Calculated properties

Calculations on In13Ga14Sn2P27 [P1, no. 1] (no spin) with r2SCANh yield an energy of formation of -0.40 eV/atom.

With revTPSS, we obtain for Mn5Si3-type Y5Si3 an energy of formation of -0.81 eV/atom.

Calculations on a (010)-oriented surface of cesium tin chloride [Pnma, no. 62] with r2SCAN+rVV10 yield a surface energy of 0.16 J/m2.

With DFT-r2SCAN, we obtain for Fe5Co2Ga [P4/mmm, no. 123] a volume of 11.8 Å³/atom.

With DFT-PBEsol, we obtain for Ni9Al6Si10 [Imm2, no. 44] a shear modulus of 81 GPa and a Young's modulus of 208 GPa.

Calculations on SrCu2SiS4 [I-42m] with DFT-r2SCAN yield an energy of formation of -1.03 eV/atom.

With rev-vdW-DF2, we obtain for SrIrPb2 [Cmcm] a net moment of 0.00 μB/atom.

With DFT-r2SCAN, we obtain for Mg2RhP [P6_3/mmc, no. 194] a net moment of 0.00 μB/atom.

Calculations on TaMoTe4 [Pmn2_1, no. 31] with r2SCAN+D4 yield a volume of 26.2 Å³/atom.

Calculations on Ge4Se9 [Pca21] with HSE06+D3 yield an energy of formation of -0.26 eV/atom.

Calculations on Ca2O(O2) [P2/c, no. 13] with the study of doping limits (r2SCAN+rVV10, against HSE06's band edges) yield a p-type doping limit above the valence-band top of -0.33 eV.

With DFT-r2SCAN, we obtain for Ti2PbBi [C2, no. 5] a computed band gap of 0.00 eV.